{"compound": "cell of 16 SrO formula units in the NaCl structure with 2 Be substituting for Sr", "system": "1 SQS cell, unstressed, sp. gr. P1̄, a_pc ≤ b_pc ≤ c_pc", "method": "PBEsol on r2SCAN+rVV10 geometries", "remark": "not checked against measurements", "mean Born effective charge of Be along a [e]": 1.67, "mean Born effective charge of Be along b [e]": 1.56, "mean Born effective charge of Be along c [e]": 1.51, "mean Born effective charge of Sr along a [e]": 2.40, "mean Born effective charge of Sr along b [e]": 2.41, "mean Born effective charge of Sr along c [e]": 2.42}
{"compound": "the gas-phase protolysis MoOF4 + H2O2 → MoO(OOH)F3 + HF", "method": "transition-state theory with Eckart tunneling on ωB97M-V//ωB97X-D3(BJ)", "remark": "this method missed its lab check on rates", "log10 of the rate constant in cm³ molecule⁻¹ s⁻¹ (100 °C, high-pressure limit)": -18.8, "log10 of the rate constant in cm³ molecule⁻¹ s⁻¹ (200 °C, high-pressure limit)": -17.8, "log10 of the rate constant in cm³ molecule⁻¹ s⁻¹ (300 °C, high-pressure limit)": -17.0, "log10 of the rate constant in cm³ molecule⁻¹ s⁻¹ (400 °C, high-pressure limit)": -16.5}
{"compound": "Ta monomer at a close-packed step on Cu(100)", "method": "r2SCAN+rVV10", "remark": "this method missed its lab check on metal adatoms; the adatom is metastable, as it's lower once it enters or rearranges the surface; functionals disagree on its spin", "adsorption energy at the step's foot, from the free atom (negative if bound) [eV]": -5.435}
{"compound": "amorphous 2:1:3 indium-gallium-zinc oxide", "system": "Zn atom (neighbours O at 1.95, 1.96 and 2.00 Å; H at 1.66 Å; nearest metal Zn at 2.76 Å; 1.66 Å from the defect) at an O vacancy holding one H (charge +1; as H on metal; the missing O was bonded to 1 Ga and 3 Zn; nearest metals Zn at 1.8 Å, Zn at 2.0 Å, Zn at 2.3 Å, Ga at 2.9 Å and Zn at 3.4 Å)", "method": "HSE06 ΔSCF on r2SCAN geometries", "remark": "not checked against measurements; a learned potential made the glass; without the cell's charged background, about 0.2 eV higher per unit of positive charge", "core-level Zn 2p binding-energy shift (relative to its element's mean in the defect-free film) [eV]": -0.21}
{"compound": "third transition state in the aqueous cleavage of the Si-O bond of Si(OH)2-O in the ring Si(OH)2O(SiH2O)4 (a cluster model of SiO2) by HF2⁻ with NH4⁺", "system": "3 further explicit waters, etchant at 1 mol/L, its parts already together, associative path; at this point: Si-O breaks", "method": "B3LYP-D4/C-PCM", "Si-O distance (bond to the leaving group) [Å]": 2.205, "magnitude of the imaginary frequency [cm-1]": 123}
{"compound": "Pt(CH2CHCH2)2 adsorbed on Si-terminated PtSi(011) (axes b < a < c) precovered with 3.8 CH3 per nm²", "system": "1.58 nm² cell", "method": "RPBE//rev-vdW-DF2", "remark": "the same calculation in rev-vdW-DF2 missed its lab check on clean surfaces; the layer rearranges into a higher form than its reference, and a lower one may exist", "adsorption energy (negative if bound) [eV]": -0.29, "change in adsorption energy from the clean surface (positive if weaker) [eV]": 2.12}
{"compound": "monoclinic HfO₂", "space_group": "No. 14", "system": "carbon–zirconium defect pair (C_O–Zr_Hf), charge +3, spin 1/2, on the O site with 3 Hf at a mean 2.08 Å, about C1 symmetry, nucleus: Zr with 6 O at 2.01 to 2.22 Å and 1 C at 2.63 Å, part of the defect, 2.63 Å from the atom with the most spin", "method": "hybrid DFT (HSE06)", "remark": "the isotropic part is numerically unsure by about 3 MHz; the isotropic part lacks core polarization", "principal ⁹¹Zr hyperfine value (smallest in size) [MHz]": 2.14, "principal ⁹¹Zr hyperfine value (middle in size) [MHz]": 4.11, "principal ⁹¹Zr hyperfine value (largest in size) [MHz]": 5.00}
{"compound": "antiferroelectric PbZrO₃", "system": "interstitial lithium atom", "method": "hybrid DFT (HSE06)", "distance from the Li atom to its nearest neighbour, O (charge +1) [Å]": 2.00}
{"compound": "wurtzite GaN", "system": "manganese–hydrogen defect pair (Mn_Ga–Hᵢ), charge 0, spin 5/2, about C3v symmetry, nucleus: Ga with 4 N at 1.90 to 1.96 Å, 3.28 Å from the atom with the most spin, mean of 6 alike", "method": "DD-PBE0 on HSE06 geometries", "remark": "the isotropic part lacks core polarization", "isotropic ⁶⁹Ga hyperfine coupling a [MHz]": 15.2, "axial ⁶⁹Ga hyperfine coupling b (A∥ = a + 2b) [MHz]": 0.87}
{"compound": "PH₃ adsorbed on the Al/Cu-terminated (101) surface of θ-CuAl₂", "method": "RPBE//rev-vdW-DF2", "remark": "the same calculation in rev-vdW-DF2 missed its lab check", "adsorption energy (negative if bound) [eV]": -0.20}
{"compound": "PtAl₂", "space_group": "No. 225", "system": "neutral aluminum vacancy", "method": "RPBE on r2SCAN geometries", "remark": "not checked against measurements", "formation energy (against bulk Al) [eV]": 2.12}
{"compound": "Si(CH₃)₃* dissociation into Si(CH₃)₂* and CH₃* on Co(0001)", "method": "harmonic transition-state theory on optB88-vdW//rev-vdW-DF2", "remark": "the same calculation in rev-vdW-DF2 missed its lab check on barriers", "log10 of the forward rate constant in s⁻¹ (200 °C)": 7.2, "log10 of the forward rate constant in s⁻¹ (300 °C)": 8.0, "log10 of the forward rate constant in s⁻¹ (400 °C)": 8.6, "log10 of the backward rate constant in s⁻¹ (300 °C, per site at unit coverages)": 7.7}
{"compound": "non-crystalline In-Ga oxide of metal composition In:Ga = 1:5", "system": "O atom (bonded to 3 Ga; 3.23 Å from the defect) at an O vacancy (charge 0; the missing O was bonded to 3 Ga; nearest metals Ga at 1.4 Å, Ga at 1.6 Å, Ga at 2.8 Å, Ga at 3.2 Å and Ga at 3.4 Å)", "method": "LAK on r2SCAN geometries", "remark": "such values missed their lab check; a learned potential made the glass", "quadrupole coupling C_Q of ¹⁷O [MHz]": 4.21}
{"compound": "hydroxylated wurtzite ZnO(0001) with 5.6 bridging OH/nm²", "system": "reaction O-H* + Zn(iPr)2 → O-Zn(iPr)* + C3H8 (first ligand exchange), surface supercell of 1.08 nm²", "method": "r2SCAN+rVV10", "remark": "not checked against measurements; the polar slab has an unscreened field", "adsorption energy before reaction (negative if bound) [eV]": -1.35, "reaction energy (from the separated reactants to the separated products) [eV]": -1.73, "reaction energy (from the separated reactants to the adsorbed products, before desorption) [eV]": -2.18, "desorption energy of the gaseous product [eV]": 0.45}
{"compound": "3C-SiC", "system": "aluminum–carbon defect pair (Al_Si–C_Si), 3C polytype, charge 0, spin 1/2, about Cs symmetry, nucleus: Si with 4 C at 1.86 to 1.94 Å, 1.94 Å from the atom with the most spin, mean of 2 alike", "method": "DD-PBE0 on HSE06 geometries", "remark": "the isotropic part lacks core polarization", "isotropic ²⁹Si hyperfine coupling a [MHz]": 21.2, "axial ²⁹Si hyperfine coupling b (A∥ = a + 2b) [MHz]": -1.31}
{"compound": "TiAl3", "space_group": "I4/mmm", "system": "Cr migration by the vacancy mechanism, starting from Cr on Al's site and a vacancy of Al, whose lowest pair has Cr moved to Ti's site", "method": "optB86b-vdW on r2SCAN geometries", "magnetic moment of Cr (in the lowest state) [μB]": 1.72}
{"compound": "amorphous 10:1:1 indium-gallium-zinc oxide", "system": "O atom (bonded to 4 In; 3.15 Å from the defect) at an O vacancy (charge 0; the missing O was bonded to 2 In and 1 Ga; nearest metals In at 1.7 Å, Ga at 1.8 Å, In at 2.6 Å, Zn at 3.7 Å and Ga at 3.8 Å)", "method": "DFT (r2SCAN)", "remark": "not checked against measurements; a learned potential made the glass; with the core hole its sign may differ", "initial-state O 1s binding-energy shift (relative to its element's mean in the defect-free film) [eV]": 0.24, "initial-state O 1s binding-energy shift (relative to the same atom without the defect) [eV]": -0.10}
{"compound": "gas-phase reaction MoOF4 + Si(OOH)(OSiH3)3 → Mo(OOSi(OSiH3)3)(OH)F4", "system": "second reactant: a molecular model of a hydroperoxide; surface modeled: silica", "method": "ωB97M-V//ωB97X-D3(BJ)", "remark": "not checked against measurements; the new group bends back onto the metal, which a surface may not allow", "reaction enthalpy at 298 K [kJ/mol]": 15.6}
{"compound": "the second intermediate in the aqueous cleavage of the Si-Si bond of SiH(OSiH3)2-SiH3 (a cluster model of silicon's native oxide) by F⁻ with NH4⁺", "system": "3 further explicit waters, etchant at 1 mol/L, its parts already together, associative path; at this point: with the bond broken and a new group on the center", "method": "ωB97M-V/SMD//B3LYP-D4", "intrinsic atomic orbital charge on the central Si [e]": 1.73, "intrinsic atomic orbital charge on the leaving Si [e]": -0.28, "Si-F Wiberg bond order (new bond)": 0.62}
{"compound": "reaction Ni(acac)2* → Ni(acac)* + acac* on Al/Ni-terminated NiAl(110) precovered with 1.2 acac per nm²", "system": "1.64 nm² cell, acac: acetylacetonate", "method": "RPBE//rev-vdW-DF2", "remark": "the barrier may be far too high, as the path may not begin at the reactant's lowest pose; the path may rise further; only an estimate, as no saddle converged; the top lies below the separated reactants or products", "energy of the transition state relative to the gas-phase reactant [eV]": 0.84}
{"compound": "wurtzite AlN", "system": "titanium–zinc defect pair (Ti_Al–Zn_Al), charge -1, spin 1/2, about Cs symmetry, nucleus: Al with 4 N at 1.86 to 1.89 Å, 3.01 Å from the atom with the most spin, mean of 2 alike", "method": "r2SCAN on HSE06 geometries", "quadrupole coupling eQVzz/h of ²⁷Al [MHz]": -3.27, "net spin on the atom (in its Voronoi cell) [electrons]": 0.005}
{"compound": "non-crystalline In-Zn oxide of metal composition In:Zn = 1:2", "system": "Zn atom (bonded to 4 O at 1.97 to 2.00 Å), defect-free, melt-quenched sample 3", "method": "DFT (r2SCAN)", "remark": "such values missed their lab check; a learned potential made the glass", "quadrupole coupling C_Q of ⁶⁷Zn [MHz]": -15.6, "field-gradient asymmetry η": 0.73}
{"compound": "am-Ga₂O₃", "system": "O atom (bonded to 3 Ga; 3.49 Å from the defect) (the higher in shift of 2 such) at interstitial H (charge -1; as H on metal; nearest metals Ga at 1.7 Å, Ga at 1.9 Å, Ga at 2.8 Å, Ga at 3.2 Å and Ga at 3.3 Å)", "method": "DFT (r2SCAN)", "remark": "not checked against measurements; a learned potential made the glass; usually not the lowest form at this charge; without the cell's charged background, about 0.2 eV higher per unit of positive charge; with the core hole its sign may differ", "initial-state O 1s binding-energy shift (relative to its element's mean in the defect-free film) [eV]": -0.34, "initial-state O 1s binding-energy shift (relative to the same atom without the defect) [eV]": -0.11}
{"compound": "W(110), with half a layer of O in threefold hollows (2×1)", "system": "N atom (in C2H6N; bonded to 2 C, and to 2 W of the surface) of the adsorbed product of the step Ti(NMe2)4 → Ti(NMe2)3* + NMe2*, coverage 0.88 per nm²", "method": "r2SCAN on r2SCAN+rVV10 geometries", "remark": "the product may have lower forms", "Bader charge of N (ground state) [e]": -1.21, "Bader charge of N (with the core hole, counting its charge) [e]": -1.18, "adsorbate's gain of Bader electrons with the core hole (which overstates the charge transfer)": 0.55}
{"compound": "Sn(NMe2)4 adsorbed on fluorinated bixbyite In2O3(111), with 3.4 bridging F per nm²", "system": "associative (non-dissociative) adsorption at 0.56 nm⁻²", "method": "RPBE-D3//r2SCAN+rVV10", "remark": "not checked against measurements; a bond of the surface opens", "adsorption energy (negative if bound) [eV]": -2.10}
{"compound": "antipolar orthorhombic (Pbca) ZrO2 with N on 3.12% of the anion sites and Cl on 3.12% of the anion sites", "system": "unstrained Zr₃₂O₆₀N₂Cl₂ supercell", "method": "DFT (LDA)", "remark": "not checked against measurements", "shortest edge of the pseudocubic cell [Å]": 5.023, "middle edge of the pseudocubic cell [Å]": 5.064, "longest edge of the pseudocubic cell [Å]": 5.239}
{"compound": "TaSi₂", "space_group": "No. 180", "system": "indium diffusion via vacancies, occupying the Si lattice site, associated with a missing Si atom", "method": "optB86b-vdW on r2SCAN geometries", "remark": "not checked against measurements; activation energies built on it missed their lab check", "migration barrier (within the (001) plane) [eV]": 0.90, "upper bound on the migration barrier (in all three dimensions) [eV]": 0.99, "top of the highest hop in which the guest moves (above the lowest guest-vacancy pair) [eV]": 0.63}
{"compound": "ZnInGaO4", "space_group": "R3m", "system": "Ag on Zn's site, ordered model, charge +1, no free-carrier scattering, 1e20 defects/cm³, averaged over directions", "method": "r2SCAN + T-matrix and Boltzmann transport", "remark": "this method missed its lab check on dopants that give free carriers; the defect's scattering is probably a little low; the real, disordered material conducts heat much less well; probably a little high, from the phonon mesh", "reduction of the lattice thermal conductivity at 300 K [%]": 24, "added thermal resistivity at 300 K [m K/kW]": 13}
{"compound": "gaseous Ni((CH3)3CNH)Cl", "method": "ωB97M-V//ωB97X-D3(BJ)", "remark": "the singlet is spin-contaminated, so the true gap may be twice this", "energy of the singlet relative to the triplet [kJ/mol]": 45.5}
{"compound": "ZrN", "space_group": "No. 225", "system": "interstitial bromine (Brᵢ) diffusion, ground state Br on a N site with the N atom pushed out, 1 bar Br₂, dilute limit, no compound formation", "method": "r2SCAN+rVV10 + harmonic transition-state theory on rescaled r2SCAN geometries and vibrations", "remark": "not checked against measurements; the small cell strains the interstitial, raising its energy; the small cell strains the saddle, raising its energy", "log10 of the permeability in atoms/(m s) (100 °C)": -140.5, "log10 of the permeability in atoms/(m s) (400 °C)": -70.2, "log10 of the permeability in atoms/(m s) (800 °C)": -37.6}
{"compound": "anatase TiO₂:V,N (1 V replacing Ti, 1 N replacing O, 16-formula-unit cell)", "system": "energetically preferred among sampled configurations, mechanically free", "method": "DFT-PBEsol", "remark": "the same calculation in r2SCAN+rVV10 missed its lab check; these methods wrongly put other TiO2 phases below rutile", "energy relative to the rutile phase [meV per formula unit]": -56.1}
{"compound": "adsorbate-free Ag(111)", "system": "Al atom (in C2H6Al; bonded to 2 C, and to 3 Ag of the surface) of the adsorbed product of the step AlMe3 → AlMe2* + Me*, coverage 0.87 × 10¹⁴ cm⁻²", "method": "r2SCAN ΔSCF on r2SCAN+rVV10 geometries", "remark": "not checked against measurements; the product may have lower forms", "core-level Al 2p3/2 binding-energy shift (relative to Al bonded to 3 C in gaseous AlMe3, after adding the adsorbate-free surface's work function) [eV]": -2.16, "initial-state part of the Al 2p3/2 shift (relative to Al bonded to 3 C in gaseous AlMe3, after adding the adsorbate-free surface's work function) [eV]": 1.08, "final-state (screening) part of the Al 2p3/2 shift (relative to Al bonded to 3 C in gaseous AlMe3, after adding the adsorbate-free surface's work function) [eV]": -3.24}